Calculations on the O atom (of those within 4 Å) whose 1s level changes most at interstitial H (charge -1) in amorphous In-Ga-Zn-O (In:Ga:Zn = 1:3:2) with LAK ΔSCF on r2SCAN geometries (remark: not checked against measurements; a learned potential made the glass; some sites aren't minima in HSE06; some sites include a lasting rearrangement of the glass; most sites probably have a lower form) yield a scatter (1σ) of the core-level O 1s binding-energy shift (over 31 sites) of 0.44 eV.
With r2SCAN ΔSCF, we obtain for a hydroxyl's O at interstitial H (charge -1; with two electrons trapped on metals) in amorphous InZnO_x (In/Zn = 5/1) (remark: a learned potential made the glass; most sites may ionize in a larger cell; some sites aren't minima in HSE06; most sites include a lasting rearrangement of the glass; most sites are probably less stable than at charge +1) a scatter (1σ) of the core-level O 1s binding-energy shift (over 29 sites) of 0.44 eV.
With LAK ΔSCF on r2SCAN geometries, we obtain for a hydroxyl's O at interstitial H (charge +1) in amorphous In-Ga-Zn oxide (In:Ga:Zn = 5:1:3) (remark: a learned potential made the glass; some sites aren't minima in HSE06; some sites include a lasting rearrangement of the glass) a scatter (1σ) of the core-level O 1s binding-energy shift (over 25 sites) of 0.38 eV.
With r2SCAN ΔSCF, we obtain for a hydroxyl's O at interstitial H (charge -1; with two electrons trapped on metals) in amorphous In-Ga-Zn-O (In:Ga:Zn = 2:3:1) (remark: a learned potential made the glass; some sites may ionize in a larger cell; some sites aren't minima in HSE06; some sites include a lasting rearrangement of the glass; most sites are probably less stable than at charge +1) a scatter (1σ) of the core-level O 1s binding-energy shift (over 34 sites) of 0.49 eV.